First-principles data

## La5Si3N9 (Cmce)
r²SCAN results
valence-band separation Ev1 − Ev2: 0.00 eV

## Tl3Nd2DyS6 (thallium neodymium dysprosium sulfide) (C2/m)
r2SCAN+rVV10 results
valence-band separation Ev1 − Ev2: 1.06 eV

## RbLi2Br3 (rubidium lithium bromide) (Immm)
r2SCAN+rVV10 results
valence-band separation Ev1 − Ev2: 0.35 eV

## ScTc2O8Cl (P-3m1)
r²SCAN results
valence-band separation Ev1 − Ev2: 0.00 eV

## CO2Cl2 (C2/m)
r2SCAN+rVV10 results
valence-band separation Ev1 − Ev2: 0.03 eV

## Sm4N2S3 (C2/m)
r²SCAN results
valence-band separation Ev1 − Ev2: 0.71 eV

## K3HgN5O11 (Pnma)
r²SCAN results
valence-band separation Ev1 − Ev2: 0.00 eV

## BaInAsO (Pmc21)
r2SCAN+rVV10 results
valence-band separation Ev1 − Ev2: 0.40 eV